Simulation summary

With HSE06, we obtain for monoclinic BaAgSbSe$_{3}$ [P2$_{1}$/m, #11] a calculated band gap of 1.43 eV. With HSE06, we obtain for Sr6S5Se [C2/m] a calculated smallest direct gap of 3.805 eV. Calculations on a (100) film of MgSnN2 (about 9 Å thick ({10-10} on the underlying hexagonal axes)) with HSE06 yield a calculated smallest direct gap of 1.237 eV. With HSE06, we obtain for tetragonal strontium calcium bismuth oxide Sr$_{4}$CaBi$_{2}$O$_{2}$ [P4/mmm, #123] a calculated band gap of 1.27 eV.